the reaction N2H4* → 2 NH2* on Ru(0001) precovered with 1.3 (EtCp) per nm², 1.59 nm² cell
functional: r2SCAN+rVV10//rev-vdW-DF2
remark: not checked against measurements
surface reaction energy ΔE, each adsorbate in its own cell: -1.72 eV

elementary step PFO* + * → PF* + O* on Rh(111)
functional: RPBE//rev-vdW-DF2
remark: not checked against measurements
surface reaction energy ΔE, each adsorbate in its own cell: 0.19 eV

cyclo[C(CHCH)CHCHCHCHCH](ads) + O(ads) → cyclo[C(CCH)CHCHCHCHCH](ads) + OH(ads) on Mo(110)
functional: r2SCAN+rVV10//rev-vdW-DF2
remark: not checked against measurements
surface reaction energy ΔE, each adsorbate in its own cell: 0.43 eV

step in which adsorbed H2O and adsorbed Cl react to give adsorbed HCl and adsorbed OH on Al/Co-terminated CoAl(110)
functional: r2SCAN+rVV10//rev-vdW-DF2
remark: not checked against measurements; the slab's lower magnetic state isn't used
surface reaction energy ΔE, each adsorbate in its own cell: 0.86 eV